Y2Pt3Si [#14] was studied in r2SCAN meta-GGA, where its volume equals 19 Å³/atom.
Within r2SCAN meta-GGA, CuZr2N3 [#71] is found to have a volume of 12 Å³/atom.
Within r2SCAN meta-GGA, Ca2BiO4 [#55] is found to have a volume of 14 Å³/atom.
Within r2SCAN meta-GGA, Mn2Co2Si [#166] is found to have a volume of 12 Å³/atom.